amorphous Ga-Zn mixed oxide with a molar Ga-to-Zn ratio of 5:1, O atom (bonded to 2 Ga and 1 Zn; 3.50 Å from the defect) at interstitial H (charge +1; as a hydroxyl; nearest metals Ga at 2.5 Å, Zn at 2.6 Å, Ga at 2.8 Å, Ga at 3.4 Å and Zn at 3.5 Å) | r²SCAN (remark: not checked against measurements; a learned potential made the glass; includes a lasting rearrangement of the glass; without the cell's charged background, about 0.2 eV higher per unit of positive charge; with the core hole its sign may differ) | O 1s binding energy shift without final-state effects, relative to the O average in the defect-free film -0.26 eV | O 1s binding energy shift without final-state effects, relative to the same atom in the absence of the defect 0.01 eV
amorphous InGaZnO<sub>4</sub>, O atom (bonded to 1 In and 2 Ga; 3.05 Å from the defect) at an O vacancy (charge +2; the missing O was bonded to 1 In, 1 Ga and 2 Zn; nearest metals Ga at 2.0 Å, Zn at 2.1 Å, Zn at 2.2 Å, In at 2.4 Å and Ga at 3.5 Å) | r²SCAN (remark: not checked against measurements; a learned potential made the glass; without the cell's charged background, about 0.2 eV higher per unit of positive charge; with the core hole its sign may differ) | O 1s binding energy shift without final-state effects, relative to the O average in the defect-free film 0.28 eV | O 1s binding energy shift without final-state effects, relative to the same atom in the absence of the defect 0.27 eV
amorphous In-Ga-Zn-O (In:Ga:Zn = 1:3:2), O atom (bonded to 2 Ga and 1 Zn; 3.01 Å from the defect) at an O vacancy (charge 0; the missing O was bonded to 1 Ga and 3 Zn; nearest metals Zn at 1.4 Å, Ga at 1.6 Å, Zn at 2.0 Å, Zn at 2.0 Å and Ga at 3.1 Å) | r²SCAN (remark: not checked against measurements; a learned potential made the glass; with the core hole its sign may differ) | O 1s binding energy shift without final-state effects, relative to the O average in the defect-free film -0.28 eV | O 1s binding energy shift without final-state effects, relative to the same atom in the absence of the defect 0.14 eV
amorphous Ga-Zn mixed oxide with a molar Ga-to-Zn ratio of 2:1, O atom (bonded to 1 Ga and 3 Zn; 3.99 Å from the defect) at an O vacancy holding one H (charge +1; as H on metal; the missing O was bonded to 2 Ga and 2 Zn; nearest metals Ga at 1.8 Å, Zn at 2.1 Å, Ga at 2.4 Å, Zn at 2.6 Å and Ga at 3.4 Å) | r²SCAN (remark: not checked against measurements; a learned potential made the glass; without the cell's charged background, about 0.2 eV higher per unit of positive charge; with the core hole its sign may differ) | O 1s binding energy shift without final-state effects, relative to the O average in the defect-free film -0.35 eV | O 1s binding energy shift without final-state effects, relative to the same atom in the absence of the defect -0.07 eV